Calculated properties

* La2Rh3ZnGa4 (P-4m2): r²SCAN spectral width of the hyperbolic regime 0.00 eV, average imaginary part of the interband relative permittivity (800–2500 nm) 38
* BaPd4Pt (Cmmm): r²SCAN spectral width of the hyperbolic regime 0.00 eV, average imaginary part of the interband relative permittivity (800–2500 nm) 32
* Mg5Zn (Cm): r²SCAN spectral width of the hyperbolic regime 0.00 eV, average imaginary part of the interband relative permittivity (800–2500 nm) 82
* YNiCuAl (R3m): r²SCAN spectral width of the hyperbolic regime 0.00 eV, average imaginary part of the interband relative permittivity (800–2500 nm) 27
* Y2Zn2Sn (Cmmm): r²SCAN spectral width of the hyperbolic regime 0.00 eV, average imaginary part of the interband relative permittivity (800–2500 nm) 22
* CoPd3 (P4/mmm): r²SCAN spectral width of the hyperbolic regime 0.00 eV, average imaginary part of the interband relative permittivity (800–2500 nm) 43
* Pt5InSn (P4/mmm): r²SCAN spectral width of the hyperbolic regime 0.00 eV, average imaginary part of the interband relative permittivity (800–2500 nm) 40
* FeNi3 (Cmmm): r²SCAN spectral width of the hyperbolic regime 0.00 eV, average imaginary part of the interband relative permittivity (800–2500 nm) 27
* HfCd (P4/nmm): r²SCAN spectral width of the hyperbolic regime 0.00 eV, average imaginary part of the interband relative permittivity (800–2500 nm) 30
* RhCuSn4 (I4/mcm): r²SCAN spectral width of the hyperbolic regime 0.00 eV, average imaginary part of the interband relative permittivity (800–2500 nm) 48
* Ca2Mg3Ga2 (C2/m): r²SCAN spectral width of the hyperbolic regime 0.00 eV, average imaginary part of the interband relative permittivity (800–2500 nm) 41
* Y4SbTe3 (I4/mmm): r2SCAN+rVV10 spectral width of the hyperbolic regime 0.00 eV, average imaginary part of the interband relative permittivity (800–2500 nm) 3.3
* Ba2Au4In3Sn (P-4m2): r²SCAN spectral width of the hyperbolic regime 0.00 eV, average imaginary part of the interband relative permittivity (800–2500 nm) 39
* LaY2Mg3Rh2Pt (Amm2): r²SCAN spectral width of the hyperbolic regime 0.00 eV, average imaginary part of the interband relative permittivity (800–2500 nm) 43
* LaScMgZn (P4mm): r²SCAN spectral width of the hyperbolic regime 0.00 eV, average imaginary part of the interband relative permittivity (800–2500 nm) 43
* Zr2TiNi2 (Immm): r²SCAN spectral width of the hyperbolic regime 0.00 eV, average imaginary part of the interband relative permittivity (800–2500 nm) 51